DFT results

- Y2Ni4Ga3 (Cmce, no. 64), (011) surface plane, ISPIN = 1: r2SCAN surface energy 1.5 J m⁻²
- MnTi2O6 (P42/mnm, no. 136): r2SCAN+U bulk modulus 236 GPa
- Cs2NaSbCl6 double perovskite, (111) surface plane: r2SCAN+rVV10 surface energy 0.3 J m⁻²
- Ca2ZnGa3 (Cm): r2SCAN calculated density 4.73 g cm⁻³, decomposition energy ΔEd (compound minus competing phases) -1 meV per atom, atomisation energy per atom 2.91 eV atom⁻¹, electronic DOS g(EF) 0.31 per eV per atom
- AgCuHgGeTe4 (I-4, no. 82), interstitial Na atom (Na_{i}): the study of a defect (r2SCAN, against HSE06's band edges) formation energy of the defect with the Fermi level at mid-gap, under growth conditions that favour it 0.71 eV, ΔEf of the interstitial (EF at mid-gap, μ of the pure element) -1.14 eV
- Ba5V3O12F apatite, (0001) surface plane: band alignment in G0W0 (on r2SCAN's bands) ionisation potential of the most stable crystal face from one-shot GW 6.92 eV, one-shot GW electron affinity at the most stable facet 0.30 eV
- LaZrPt (Pnma, no. 62): r2SCAN volume per atom 25 Å^3/atom
- Ca2AuSi3 (Fmmm): r2SCAN calculated density 4.71 g cm⁻³, decomposition energy ΔEd (compound minus competing phases) -75 meV per atom, atomisation energy per atom 4.29 eV atom⁻¹, electronic DOS g(EF) 0.12 per eV per atom